A Te vacancy (V_Te) in CdZn₄Te₄S in Imm2, no. 44 (4d position, fractional coordinates 0, 0.1, 0.3, optimal growth conditions for forming this defect) was studied in r2SCAN+rVV10 with HSE06 band edges, where its formation energy with the Fermi level at midgap equals 2.07 eV.
Within r2SCAN+rVV10 with HSE06 band edges, a Ba-for-Cs substitution (Ba_Cs) in Cs₂CdSn₃Se₈ in P2₁2₁2₁, no. 19 (Wyckoff site 4a, (x, y, z) = (0.24, 0.18, 0.16), atomic chemical potentials minimizing the defect formation energy) (remark: further charges may be stable) is found to have a formation energy with the Fermi level at midgap of 0.54 eV.